bare TiN(100), reaction [C4H7O]* + Mo(PhEt)2 → [C4H7O]Mo(PhEt)* + PhEt (Mo(PhEt)2 = bis(ethylbenzene)molybdenum) at a full inhibitor layer of butanal (bound by butanal → C4H7O* + ½ H2; 5.6 per nm²), less one molecule per cell,, 1.78 nm² cell, gas at 10 Pa
functional: transition-state theory on rev-vdW-DF2//r2SCAN+rVV10
remark: not checked against measurements; from a constrained structure, not a true saddle; the true top may be higher; with estimated vibrations
E_a(from adsorbed state, 250 °C) in the Arrhenius rate law: 1.45 eV
decadic logarithm of the rate coefficient in s⁻¹ for reaction out of the adsorbed state at 250 °C: -1.1
log10 of the reaction probability per surface collision at 250 °C: -16.1

amorphous InGaZnO4 with 6.9 OH per nm², reaction O-H* + HfCl4 → O-HfCl3* + HCl, 1.16 nm² cell, gas at 10 Pa
functional: transition-state theory on HSE06-D3(BJ)//r2SCAN+rVV10
remark: r2SCAN+rVV10 missed its lab check on sticking probabilities; includes a rearrangement of the surface; one patch of a glass that a learned potential made; the adsorbed molecule has a nearly broken bond; the slab has a lower form
E_a(from adsorbed state, 250 °C) in the Arrhenius rate law: 1.43 eV
decadic logarithm of the rate coefficient in s⁻¹ for reaction out of the adsorbed state at 250 °C: -1.0

bare Mo(110), reaction [C6H5N]H* + MoO2Br2 → [C6H5N]MoO2Br* + HBr at a full inhibitor layer of aniline (bound by aniline → C6H6N* + ½ H2; 2.6 per nm²), 1.54 nm² cell, gas at 10 Pa
functional: transition-state theory on r2SCAN+rVV10
remark: not checked against measurements; with estimated vibrations
E_a(from adsorbed state, 400 °C) in the Arrhenius rate law: 1.90 eV
log10 of the first-order pre-exponential factor for reaction of the adsorbed species in s⁻¹ at 400 °C: 13.2
decadic logarithm of the rate coefficient in s⁻¹ for reaction out of the adsorbed state at 400 °C: -1.0
decadic logarithm of the reverse reaction rate constant, k in s⁻¹, at 400 °C: 6.3
log10 of the reaction probability per surface collision at 400 °C: -9.6

hydroxylated m-ZrO2(-111) with 4.5 bridging OH/nm², reaction O-H* + MoOF4 → O-MoOF3* + HF, lateral cell area 1.33 nm², under 10 Pa of gas
functional: transition-state theory on ωB97M-V//r2SCAN+rVV10
remark: r2SCAN+rVV10 missed its lab check on sticking probabilities; a lower path may exist; includes a rearrangement of the surface
E_a(from adsorbed state, 250 °C) in the Arrhenius rate law: 0.85 eV
decadic logarithm of the rate coefficient in s⁻¹ for reaction out of the adsorbed state at 250 °C: 4.7

bare tungsten(110), reaction Hf(NMe2)4 → C8H23HfN4* + H* (by C-H scission; Hf(NMe2)4 = tetrakis(dimethylamido)hafnium) at a full inhibitor layer of trimethoxy(propyl)silane (bound by Si(nPr)(OMe)3 → SiC5H13O2* + CH2O* + ½ H2; 2.0 per nm²), lateral cell area 1.48 nm², under 10 Pa of gas
functional: transition-state theory on optB88-vdW//r2SCAN+rVV10
remark: not checked against measurements; an unconfirmed saddle; the inhibitors move aside, over an unknown barrier; with estimated vibrations
E_a(from adsorbed state, 250 °C) in the Arrhenius rate law: 1.34 eV
decadic logarithm of the rate coefficient in s⁻¹ for reaction out of the adsorbed state at 250 °C: -4.4
decadic logarithm of the reverse reaction rate constant, k in s⁻¹, at 250 °C: 5.8
log10 of the reaction probability per surface collision at 250 °C: -14.1

amorphous SiO2 with 4.1 OH per 100 Å² of surface, reaction O-H* + Si(nPr)(OMe)3 → O-Si(nPr)(OMe)2* + MeOH (Si(nPr)(OMe)3 = trimethoxy(propyl)silane), lateral cell area 1.45 nm², under 10 Pa of gas
functional: transition-state theory on rev-vdW-DF2//r2SCAN+rVV10
remark: this method missed its lab check on sticking probabilities; one patch of a glass that a learned potential made; the slab has a lower form
E_a(from adsorbed state, 250 °C) in the Arrhenius rate law: 1.25 eV
decadic logarithm of the rate coefficient in s⁻¹ for reaction out of the adsorbed state at 250 °C: -0.1
decadic logarithm of the reverse reaction rate constant, k in s⁻¹, at 250 °C: 1.4
log10 of the reaction probability per surface collision at 250 °C: -8.6

bare copper(111), reaction Zr(NMe2)4 → C8H23N4Zr* + H* (by C-H scission; Zr(NMe2)4 = tetrakis(dimethylamido)zirconium), lateral cell area 0.88 nm², under 10 Pa of gas
functional: transition-state theory on rev-vdW-DF2//r2SCAN+rVV10
remark: this method missed its lab check on sticking probabilities; crowded by its periodic images; with estimated vibrations
E_a(from adsorbed state, 250 °C) in the Arrhenius rate law: 0.61 eV
decadic logarithm of the rate coefficient in s⁻¹ for reaction out of the adsorbed state at 250 °C: 8.3
decadic logarithm of the reverse reaction rate constant, k in s⁻¹, at 250 °C: 11.6
log10 of the reaction probability per surface collision at 250 °C: -1.1

amorphous Al2O3 with 7.2 OH per 100 Å² of surface, reaction Mo(C6H6)2 → Mo(C6H6)* + C6H6 at a full inhibitor layer of (dimethylamino)trimethylsilane (bound by SiMe3(NMe2) + H* → SiC3H9* + C2H7N; 2.7 per nm²), less one molecule per cell,, lateral cell area 1.11 nm², under 10 Pa of gas
functional: transition-state theory on optB88-vdW//r2SCAN+rVV10
remark: not checked against measurements; from a constrained structure, not a true saddle; one patch of a glass that a learned potential made; the slab has a lower form; the true top may be higher; with estimated vibrations
E_a(from adsorbed state, 250 °C) in the Arrhenius rate law: 1.40 eV
decadic logarithm of the rate coefficient in s⁻¹ for reaction out of the adsorbed state at 250 °C: 0.0

amorphous HfO2 with 6.7 OH per 100 Å² of surface, reaction O-H* + HfCl4 → O-HfCl3* + HCl at a full inhibitor layer of trimethoxy(phenyl)silane (bound by SiPh(OMe)3 + H* → SiC8H11O2* + CH4O; 2.5 per nm²), lateral cell area 1.19 nm², under 10 Pa of gas
functional: transition-state theory on HSE06-D3(BJ)//r2SCAN+rVV10
remark: not checked against measurements; an unconfirmed saddle; one patch of a glass that a learned potential made; other bonds change too; with estimated vibrations
E_a(from adsorbed state, 250 °C) in the Arrhenius rate law: 1.34 eV
decadic logarithm of the rate coefficient in s⁻¹ for reaction out of the adsorbed state at 250 °C: 0.2
decadic logarithm of the reverse reaction rate constant, k in s⁻¹, at 250 °C: 8.6
log10 of the reaction probability per surface collision at 250 °C: -8.8

a-WO3 with 4.1 OH/nm² (W native oxide model), reaction O-H* + MoO2Cl2 → O-MoO2Cl* + HCl at a full inhibitor layer of ethanol (bound by EtOH + OH* → C2H5O* + H2O; 3.4 per nm²), lateral cell area 1.46 nm², under 10 Pa of gas
functional: transition-state theory on HSE06-D3(BJ)//r2SCAN+rVV10
remark: not checked against measurements; one patch of a glass that a learned potential made; with estimated vibrations
E_a(from adsorbed state, 400 °C) in the Arrhenius rate law: 1.35 eV
decadic logarithm of the rate coefficient in s⁻¹ for reaction out of the adsorbed state at 400 °C: 3.1
decadic logarithm of the reverse reaction rate constant, k in s⁻¹, at 400 °C: 10.4
log10 of the reaction probability per surface collision at 400 °C: -7.6

amorphous Si3N4 with 4.3 NH2 and 4.3 NH per nm², reaction Ru(tmm)(CO)3 → Ru(tmm)(CO)2* + CO (Ru(tmm)(CO)3 = tricarbonyl(trimethylenemethane)ruthenium) at a full inhibitor layer of dichlorodimethylsilane (bound by SiMe2Cl2 + H* → SiC2H6Cl* + HCl; 2.6 per nm²), less one molecule per cell,, 1.16 nm² cell, gas at 10 Pa
functional: transition-state theory on rev-vdW-DF2//r2SCAN+rVV10
remark: not checked against measurements; an unconfirmed saddle; its edge-sharing tetrahedra may be unusually reactive; one patch of a glass that a learned potential made; the slab has a lower form; with estimated vibrations
E_a(from adsorbed state, 250 °C) in the Arrhenius rate law: 1.85 eV
decadic logarithm of the rate coefficient in s⁻¹ for reaction out of the adsorbed state at 250 °C: -4.4
decadic logarithm of the reverse reaction rate constant, k in s⁻¹, at 250 °C: 8.4
log10 of the reaction probability per surface collision at 250 °C: -18.0

bare Ru(0001), reaction Hf(MeCp)2Me(OMe) → C14H19HfO* + H* (by C-H scission; Hf(MeCp)2Me(OMe) = methoxo(methyl)bis(methylcyclopentadienyl)hafnium) at a full inhibitor layer of butanal (bound by butanal → C4H7O* + ½ H2; 3.8 per nm²), 1.57 nm² cell, gas at 10 Pa
functional: transition-state theory on rev-vdW-DF2//r2SCAN+rVV10
remark: not checked against measurements; the inhibitors move aside, over an unknown barrier; with estimated vibrations
E_a(from adsorbed state, 250 °C) in the Arrhenius rate law: 1.50 eV
decadic logarithm of the rate coefficient in s⁻¹ for reaction out of the adsorbed state at 250 °C: -3.9
log10 of the reaction probability per surface collision at 250 °C: -17.0

Cu2O(100) surface bearing 5.6 bridging OH groups per nm², representing the native oxide of copper, reaction Mo(cht)(CO)3 → Mo(cht)(CO)2* + CO (Mo(cht)(CO)3 = tricarbonyl(cycloheptatriene)molybdenum), lateral cell area 1.43 nm², under 10 Pa of gas
functional: transition-state theory on r2SCAN+rVV10
remark: this method missed its lab check on sticking probabilities
E_a(from adsorbed state, 250 °C) in the Arrhenius rate law: 1.29 eV
log10 of the first-order pre-exponential factor for reaction of the adsorbed species in s⁻¹ at 250 °C: 12.3
decadic logarithm of the rate coefficient in s⁻¹ for reaction out of the adsorbed state at 250 °C: -0.2
decadic logarithm of the reverse reaction rate constant, k in s⁻¹, at 250 °C: 6.7
log10 of the reaction probability per surface collision at 250 °C: -9.9

amorphous Ta2O5 with 4.7 OH per 100 Å² of surface, reaction O-H* + MoO2Cl2 → O-MoO2Cl* + HCl at a full inhibitor layer of trimethoxy(propyl)silane (bound by Si(nPr)(OMe)3 + H* → SiC5H13O2* + CH4O; 1.6 per nm²), less one molecule per cell,, lateral cell area 1.27 nm², under 10 Pa of gas
functional: transition-state theory on rev-vdW-DF2//r2SCAN+rVV10
remark: not checked against measurements; an unconfirmed saddle; one patch of a glass that a learned potential made; the slab has a lower form; with estimated vibrations
E_a(from adsorbed state, 400 °C) in the Arrhenius rate law: 0.60 eV
decadic logarithm of the rate coefficient in s⁻¹ for reaction out of the adsorbed state at 400 °C: 8.7
log10 of the reaction probability per surface collision at 400 °C: -2.0

Si(110):H with one Si–H bond per top-layer atom, reaction Si-H* + BCl3 → Si-Cl* + BHCl2, lateral cell area 1.25 nm², under 10 Pa of gas
functional: transition-state theory on optB88-vdW//r2SCAN+rVV10
remark: r2SCAN+rVV10 missed its lab check on sticking probabilities
E_a(from adsorbed state, 250 °C) in the Arrhenius rate law: 0.97 eV
decadic logarithm of the rate coefficient in s⁻¹ for reaction out of the adsorbed state at 250 °C: 2.2
decadic logarithm of the reverse reaction rate constant, k in s⁻¹, at 250 °C: 0.5
log10 of the reaction probability per surface collision at 250 °C: -10.5

w-CoO(0001) with a bridging OH density of 5.7 × 10¹⁴ cm⁻² (Co native oxide model), reaction O-H* + Hf(NMe2)4 → O-Hf(NMe2)3* + HNMe2 (Hf(NMe2)4 = tetrakis(dimethylamido)hafnium) at a full inhibitor layer of aniline (bound by aniline + OH* → C6H6N* + H2O; 3.6 per nm²), lateral cell area 1.40 nm², under 10 Pa of gas
functional: transition-state theory on HSE06-D3(BJ)//r2SCAN+rVV10
remark: not checked against measurements; with estimated vibrations
E_a(from adsorbed state, 250 °C) in the Arrhenius rate law: 1.45 eV
decadic logarithm of the rate coefficient in s⁻¹ for reaction out of the adsorbed state at 250 °C: -6.2
log10 of the reaction probability per surface collision at 250 °C: -18.0

amorphous TiO2 with 4.1 OH per 100 Å² of surface, reaction O-H* + MoO2Cl2 → O-MoO2Cl* + HCl at a full inhibitor layer of butylphosphonic acid (bound by BuPO3H2 + OH* → PC4H10O3* + H2O; 3.4 per nm²), less one molecule per cell,, lateral cell area 1.46 nm², under 10 Pa of gas
functional: transition-state theory on r2SCAN+rVV10
remark: not checked against measurements; a lower path may exist; an unconfirmed saddle; one patch of a glass that a learned potential made; the reference layer relaxed to a lower form; with estimated vibrations
E_a(from adsorbed state, 400 °C) in the Arrhenius rate law: 1.31 eV
log10 of the first-order pre-exponential factor for reaction of the adsorbed species in s⁻¹ at 400 °C: 13.2
decadic logarithm of the rate coefficient in s⁻¹ for reaction out of the adsorbed state at 400 °C: 3.4
log10 of the reaction probability per surface collision at 400 °C: -9.8

NH2/NH3-terminated AlN(0001), with NH2 on 3/4 and NH3 on 1/4 of the topmost Al atoms, reaction N-H* + MoO2(acac)2 → N-MoO(OH)(acac)2* (MoO2(acac)2 = bis(acetylacetonato)dioxomolybdenum), lateral cell area 1.00 nm², under 10 Pa of gas
functional: transition-state theory on HSE06-D3(BJ)//r2SCAN+rVV10
remark: r2SCAN+rVV10 missed its lab check on sticking probabilities; a higher saddle may lie on the way; crowded by its periodic images; other bonds change too; the polar slab has an unscreened field; with estimated vibrations
E_a(from adsorbed state, 250 °C) in the Arrhenius rate law: 1.23 eV
decadic logarithm of the rate coefficient in s⁻¹ for reaction out of the adsorbed state at 250 °C: -0.8
decadic logarithm of the reverse reaction rate constant, k in s⁻¹, at 250 °C: 3.5
log10(forward TOF / s⁻¹) at 250 °C, without the back reaction: -6.3